Simulation summary

Calculations on V_{P}^{0} (next to 2 Al and 2 Ga) in Ga5Al3P2As6 (Pm) (32 atoms per supercell) with HSE06 hybrid DFT (remark: doubtful) yield a total spin moment per cell of 0.000 μB and a largest local magnetic moment (spin contribution) of 0.000 μB. Calculations on a (11-20) slab of Ca2SnTe3 (P-3m1) (8.9 Å thick film) with r2SCAN meta-GGA yield an electron affinity χ of 2.95 eV. Calculations on a (001) slab of Ag3In (Pmmn) (15.3 Å thick film) with r2SCAN meta-GGA yield a WF of 4.26 eV. With HSEsol, we obtain for Sr2Cu6As5 (I4/mmm) a D(E) averaged from about 0.4 eV below to about 0.4 eV above EF of 0.191 states/eV per atom. Calculations on a (100) slab of HfPdGa2 (Pnma) (13.0 Å thick film) with r2SCAN meta-GGA yield an average nearest-neighbor distance ⟨dNN⟩ of 2.586 Å, a film thickness measured between the outermost atomic centers of 12.19 Å and a separation of the closest pair of atoms of 2.423 Å. With HSE06 hybrid DFT, we obtain for Pt substituting for Cu in YCu2Zn3 (P6/mmm) (1 in 12) a D(E) averaged from about 0.4 eV below to about 0.4 eV above EF of 0.398 states/eV per atom. With HSE06 hybrid DFT, we obtain for Al_{Zn} in BeZn3S4 (P-43m) (1/12 substitution) (remark: doubtful: it includes the strain energy of another functional's geometry) a substitution energy of 1.83 eV. Calculations on Ru5Ni3Ir3Co (Imm2) with DFT (PBEsol) yield an atomic volume of 12.6 A^3/atom.